First-principles data

Task: estimate the vdW-DF3-opt2 result for titanium triselenide (TiSe3) (P21/m) (remark: doubtful: it includes the strain energy of another functional's geometry).
Answer: formation energy from the elements -0.86 eV per atom

Q: What does DFT-LDA give for Al5As4Sb (Imm2) (remark: doubtful: it includes the strain energy of another functional's geometry)?
A: The formation energy from the elements is -0.41 eV per atom.

Task: estimate the BEEF-vdW result for TiNbSi2As2 (P4mm).
Answer: formation energy from the elements -0.58 eV per atom

Task: estimate the BEEF-vdW result for lanthanum oxyiodide (LaOI) (P4/nmm).
Answer: formation energy from the elements -2.97 eV per atom